First-principles data

Hf2FeIr (space group P4/mmm, tetragonal); LDA; D(E) averaged from about 0.2 eV below to about 0.2 eV above EF 0.573 states/eV per atom; average Fermi velocity 5.282 10⁵ m/s; DOS spin polarization near EF 45.05 %; largest single-site spin moment (m_max) 0.933 Bohr magnetons